DFT results

## C8H20Cu2I2N4S4 (space group P-1)
rVV10 results
remark: doubtful
effective mass of electrons: 7.04 m0

## Cu$_3$Ni$_4$Zn (space group No. 139), -2.4% biaxial (100) strain at constant perpendicular cell length
MACE-MPA-0 (machine-learned potential) results
E$_{strained}$ − E$_{unstrained}$: 16.90 meV/atom
average in-plane stress (tensile positive): -10.46 GPa